an isolated Co adatom on Ta(110) with 25% W in the top layer was studied in r2SCAN+rVV10 (remark: functionals disagree on its spin; the added element's arrangement is assumed), where its shortest distance to an Ta atom at the transition state of the lowest-barrier hop equals 2.42 Å, its vertical distance above the clean surface's outermost atom at the saddle of the minimum-barrier hop equals 1.87 Å, its q_Bader(TS), lowest-barrier hop equals -0.39 e and its adatom local spin magnetic moment, magnitude, by Hirshfeld analysis at the saddle of the minimum-barrier hop equals 1.88 μ_B.